Hf3SiC2 (P63/mmc) by HSE => theoretical band gap 0.00 eV
Cr4Cu3AgO12 (Im-3) by HSE => sizes of the largest moments within atomic spheres (Cr) 2.13 μB, sizes of the largest moments within atomic spheres (O) 0.23 μB, sizes of the largest moments within atomic spheres (Cu) 0.15 μB
SnAlY2C (P4/mmm), 119Sn Mössbauer parameters by r²SCAN => isomer shift against CaSnO3 or SnO2 (Sn) 1.85 mm/s, quadrupole splitting (Sn) 1.06 mm/s, field gradient Vzz (Sn) -12.8 ×10²¹ V/m², field gradient's asymmetry (Sn) 0.00
HfTl2I4Cl2 (C2/m) by r2SCAN+rVV10 => electrons per atom (filled shells, Tl 6s) 2.0, band centre from the valence band top (filled shells, Tl 6s) -4.06 eV, electrons per atom (filled shells, Tl 6p) 0.8, electrons per atom (filled shells, Hf 5d) 2.6, electrons per atom (filled shells, I 5p) 5.2, band centre from the valence band top (filled shells, I 5p) -1.44 eV
YPt2Zn5 (Immm) by r²SCAN => formation energy -0.58 eV/atom
Ga4Ru5Mo (P4/mmm) by r²SCAN => mean Bader charge (Mo) 0.77 e, mean Bader charge (Ru) -0.59 e, mean Bader charge (Ga) 0.55 e
C32H32N2O3 (C2) by r2SCAN+rVV10 => electron effective mass 20.00 m_e
K2MnSe2O6 (R-3m) by r2SCAN+U shifted to the HSE06 gap => onset of direct absorption at 1 per μm 5.04 eV, theoretical onset above band gap 0.27 eV, onset of direct absorption at 10 per μm 6.09 eV, direct absorption at 589 nm 0.00 per μm, efficiency of an ideal solar cell 0.5 μm thick by direct absorption 0.0 %
C6H4Cl2CuN2S (P2_1/m) by HSE => theoretical band gap 2.50 eV
Ba2GeAs2 (P21/c) by r2SCAN+rVV10 => elastic constant (C11) 73.8 GPa, elastic constant (C12) 25.1 GPa, elastic constant (C13) 15.2 GPa, elastic constant (C22) 68.5 GPa, elastic constant (C23) 19.9 GPa, elastic constant (C33) 90.0 GPa
CuC2N3 (Cmcm) by r2SCAN+rVV10 => energy above hull 346 meV/atom, cohesive energy 5.33 eV/atom, density 2.83 g/cm³
alpha-caesium pentaborate by HSE => theoretical least direct gap 7.81 eV, theoretical band gap with spin-orbit coupling 7.81 eV
C6H8CaO7 (C2/m) by r2SCAN+rVV10 => theoretical band gap 1.57 eV
CaHfRh (P4/nmm) by r²SCAN => plasma frequency 3.00 eV, rms Fermi velocity 2.96 ×10⁵ m/s, resistivity times mean free path 17.6 ×10⁻¹⁶ Ω m², lowest plasma frequency 2.06 eV, highest plasma frequency 3.38 eV, resistivity times mean free path along best axis 14.1 ×10⁻¹⁶ Ω m²
Sn3In3Y10 (P-62m) by r²SCAN => electrons per atom (filled shells, Y 4d) 1.9, band centre from the Fermi level (filled shells, Y 4d) -1.43 eV, electrons per atom (filled shells, In 5s) 1.2, band centre from the Fermi level (filled shells, In 5s) -5.43 eV, electrons per atom (filled shells, In 5p) 2.6, band centre from the Fermi level (filled shells, In 5p) -1.32 eV
GaAu4Ba (C2/m) by r²SCAN => formation energy -0.50 eV/atom
NiCrAs2 (Pnnm) by r²SCAN => nearest neighbours (Ni–As) 2.42 Å, nearest neighbours (Cr–As) 2.49 Å
CeThSn6 (P4/mmm) by r²SCAN => formation energy -0.48 eV/atom
Hg2MgPbF8 (P2/m) by r²SCAN => hole mass (along a) 1.2 m_e, hole mass (along b) 4.0 m_e
Zr5FeSn3 (P63/mcm), 119Sn Mössbauer spectrum by r²SCAN => isomer shift against CaSnO3 or SnO2 (Sn) 1.71 mm/s, quadrupole splitting (Sn) 0.90 mm/s, field gradient Vzz (Sn) -10.1 ×10²¹ V/m², field gradient's asymmetry (Sn) 0.68
Cs4K2BiP (P-6m2) by r2SCAN+rVV10 => nearest neighbours (K–Bi) 3.49 Å, nearest neighbours (K–P) 3.49 Å, nearest neighbours (Cs–Cs) 3.70 Å, nearest neighbours (Cs–P) 3.77 Å
La2NiAuZn (P21/m) by r²SCAN => field gradient Vzz (Ni) 7.91 ×10²¹ V/m², field gradient's asymmetry (Ni) 0.33, quadrupole coupling size (Ni) 31.0 MHz, highest NQR line (Ni) 15.8 MHz, field gradient Vzz (Zn) -2.81 ×10²¹ V/m², field gradient's asymmetry (Zn) 0.26
AcGeSbO6 (P-31c) by r²SCAN => nearest neighbours (Ge–O) 1.91 Å, nearest neighbours (Sb–O) 1.99 Å, nearest neighbours (Ac–O) 2.54 Å
C7H5CuN3O2 (Pnma) by r2SCAN+rVV10 => electron density of states mass 9.2 m_e, effective density of conduction states at 300 K 7e+20 per cm³, distance to the next conduction band of its spin 0.00 eV, distance to the conduction bottom of the other spin 1.62 eV, hole mass 10 m_e, hole density of states mass 4.2 m_e